Computed values

In<sub>2</sub>Te in No. 164 was studied in r2SCAN, where its electrical resistivity along the a axis at room temperature equals 36 uOhm cm and its electrical resistivity along the c axis at room temperature equals 27 uOhm cm.